DFT results

According to LAK ΔSCF on r2SCAN geometries, a Zn atom (neighbours O at 1.92, 1.99 and 2.14 Å; H at 1.66 Å; nearest metal Ga at 2.94 Å; 1.66 Å from the defect) at an O vacancy holding two H (charge 0; as two H on metals; the missing O was bonded to 3 In and 1 Zn; nearest metals Zn at 1.9 Å, In at 2.2 Å, In at 2.2 Å, In at 2.3 Å and Ga at 3.1 Å) in a-InGaZnO4 (cooling rate 3 K/ps) (remark: not checked against measurements; a learned potential made the glass) has a Zn 2p chemical shift in binding energy, referenced to the average of all Zn sites in the defect-free film of 0.18 eV.